{"compound": "dhcp palladium", "space_group": "P63/mmc", "system": "uniaxially strained by +1.6% along [11-20]", "method": "PBEsol", "density of states within about 0.2 eV of the Fermi energy [states/eV per atom]": 2.152, "avg. Fermi velocity v_F [10⁵ m/s]": 2.385, "energy relative to the unstrained structure [meV atom⁻¹]": 1.413, "applied uniaxial stress (σ > 0 for tension) [GPa]": 1.737}
{"compound": "cubic intermetallic MnFePtGa", "space_group": "F-43m", "method": "HSE06", "total magnetic moment per atom [Bohr magnetons per atom]": 1.8}
{"compound": "tetragonal hafnium orthosilicate", "space_group": "I41/a", "system": "constrained to the HfGeO4 lattice", "method": "r2SCAN", "⟨d_NN⟩ [Å]": 1.761, "mean distance d_avg of the 4 nearest atoms from the Si site [Å]": 1.675}
{"compound": "tetragonal W4AlGe (tungsten aluminum germanide)", "space_group": "I422", "system": "constrained to the Ta4AlGe lattice", "method": "HSE06", "density of states within about 0.2 eV of the Fermi energy [states/eV per atom]": 0.583}
{"compound": "monoclinic La6Te4SO", "space_group": "C2/m", "system": "at 2 GPa", "method": "PET-MAD-S 1.6 (machine-learned potential)", "frequency of the lowest Γ-point optical mode (negative values denote imaginary frequencies) [1/cm]": 50.17}
{"compound": "monoclinic InGa2BP4", "space_group": "Cm", "method": "GFN1-xTB (tight binding)", "highest Γ-point phonon frequency of the simulation cell [1/cm]": 591.0}
{"compound": "rhombohedral InZnAsO", "space_group": "R-3m", "method": "SevenNet-0 (machine-learned potential)", "polycrystalline shear modulus in the Voigt-Reuss-Hill approximation [GPa]": 8.31, "Young's modulus (Voigt–Reuss–Hill average) [GPa]": 24.12, "elastic stiffness c11 [GPa]": 110.5, "elastic stiffness c12 [GPa]": 77.24, "elastic stiffness c13 [GPa]": 63.30, "elastic stiffness c33 [GPa]": 115.4}
{"compound": "magnesium aluminum oxide spinel", "space_group": "Fd-3m", "system": "uniaxially strained by -1.2% along [111]", "method": "r2SCAN", "frequency of the lowest Γ-point optical mode (negative values denote imaginary frequencies) [1/cm]": 263.8, "direction-averaged optical dielectric constant": 2.899, "long-wavelength index of refraction (isotropic average)": 1.702, "optical birefringence (extraordinary minus ordinary)": -0.006, "measured": "unstrained MgAl2O4 (Fd-3m): electronic permittivity 2.96 (square of refractive index), refractive index 1.72 (mean index)"}